PBE0-D3(BJ)/SMD//B3LYP-D4 gives Si–Si bond rupture on H₂O attack in aqueous medium (silicon represented by the cluster Si(SiH3)3–SiH3) (3 further explicit waters, in pure water, direct path with no adduct) (remark: this method missed its lab check; the change with temperature is unreliable) a log10 of the Eyring rate per bond in s⁻¹ (80 °C, in pure water) of -10.7 and a log10 of the Eyring rate per bond in s⁻¹ (160 °C, in pure water) of -7.7.
r2SCAN+rVV10//rev-vdW-DF2 gives trigonal triniobium octachloride (Nb3Cl8) [P-3m1] (remark: not checked against measurements; open d shells are described poorly without a U) a formation energy of -1.7 eV/atom. As measured, it has a formation enthalpy of -1610 kJ/mol (Nb3Cl8 type).
r2SCAN+rVV10 gives BuSH adsorbed on amorphous SiO2 with 4.1 Si-CH3 per nm² (coverage 0.69 per nm², intact) (remark: one small patch, and a learned potential made the glass) a shortest nonbonded distance from adsorbate S to surface H of 2.84 Å.
HSE06 gives an Al atom (bonded to 4 O at 1.74 to 1.81 Å; 1.4 Å into the amorphous Al2O3 from the interface) in a stack of amorphous Al2O3 on amorphous InGa3Zn2O8 (remark: one small model of the interface) an intrinsic-atomic-orbital (IAO) charge of Al (ground state) of 1.32 e.
RPBE predicts that substitutional W at the Rh site of the Σ5 (310)[001] symmetric tilt grain boundary in CsCl-type RhAl (one solute atom per 0.84 nm²) (remark: not checked against measurements) has a Rice-Wang change in the work of separation per solute atom (negative if embrittling) (solute left where the cleavage finds it) of 1.47 eV.
HSE06 gives Li on In's site in zinc-blende InP [F-43m] (net spin 0 μB at charge 0 and 1 μB at charge -1) a mass-weighted displacement ΔQ between the charge states (0/-1) of 11.69 amu^½ Å and a largest displacement of an atom between the charge states (0/-1) of 0.98 Å.
B2GP-PLYP-D3(BJ)//ωB97X-D3(BJ) gives the gas-phase ion-pair formation e⁻ + AlCpCl → AlCp⁺ + Cl⁻ + e⁻ (remark: not checked against measurements) a thermochemical threshold energy at 0 K of 6.79 eV.
B3LYP-D4/C-PCM predicts that the transition state in the aqueous cleavage of the Sn-N bond of Sn(OH)3-NHSn(OH)3 (a cluster model of the oxidised surface of a nitride of Sn) by OH⁻ (3 further explicit waters, etchant at 1 mol/L, hydrolysis; at this point: Sn-N breaks) has a Sn-N distance (bond to the leaving group) of 3.363 Å and a magnitude of the imaginary frequency of 85 cm-1.